DFT results

orthorhombic Mg2GaSbN4 in Pmn2_1, no. 31, substitutional Si on the Sb site by r2SCAN with HSE06 band edges (remark: further charges may be stable) → number of unpaired electrons per defect of charge 0 1, number of unpaired electrons per defect of charge -1 0.00
O3-NaRhO2, Na interstitial by r2SCAN with HSE06 band edges (remark: further charges may be stable) → number of unpaired electrons per defect of charge +1 0.00, number of unpaired electrons per defect of charge 0 1